{"formula": "LiPd2Sn", "sg": "Fm-3m", "case": "(110) surface", "xc": "DFT-r2SCAN", "surface formation energy [J/m2]": 0.97}
{"formula": "rhombohedral InSnTe2", "sg": "R-3m", "xc": "DFT-r2SCAN", "K_0 [GPa]": 44}
{"formula": "Pb3Hf5Si8O32", "sg": "P-4m2", "xc": "DFT-HSE06", "calculated E_g (with SOC) [eV]": 3.15}
{"formula": "triclinic Cs18Ti4O17", "sg": "P-1", "case": "interstitial O (O_i)", "xc": "MS2", "remark": "in a cell of 39 atoms", "E_bind (single O interstitial) [eV]": 1.28, "V(host + one O atom) − V(host) [Å³]": 11.9}
{"formula": "orthorhombic PdPtTl2", "sg": "Cmcm", "xc": "DFT-r2SCAN", "mean atomic volume [Å³/atom]": 20.1}
{"formula": "tetragonal Ga2BAs3", "sg": "P4_2/mnm", "xc": "DFT-r2SCAN", "magnetic moment per atom [μB/atom]": 0.00}
{"formula": "orthorhombic CoMnO4", "sg": "Pmm2", "xc": "r²SCAN+U+rVV10", "maximum on-site magnetic moment [Bohr magnetons]": 2.39, "magnetization [T]": 0.20, "energy gain of the FM state over the most stable alternative spin configuration [meV per magnetic atom]": -24}
{"formula": "tetragonal Hf3W2NiCu3", "sg": "I4mm", "xc": "r²SCAN, from the Fermi surface", "average plasma frequency [eV]": 3.88}